- low-cristobalite SiO2(101) carrying 4.9 single silanol (≡Si–OH) sites per nm², etch step (*O)Si(CH3)3 + HF(g) + H2O(g) → *OH + H2O(g) + SiF(CH3)3(g) (HF breaking the last Si-O back bond, with H2O as the proton's relay), periodic slab with a lateral area of 1.63 nm²: HSE06-D3(BJ)//r²SCAN+rVV10 with a ωB97M-V cluster correction (remark: r2SCAN+rVV10 missed its lab check on barriers) forward barrier from the adsorbed state 1.70 eV, relative TS energy (separated reactants = 0) 0.31 eV, reverse activation energy relative to the adsorbed products 1.50 eV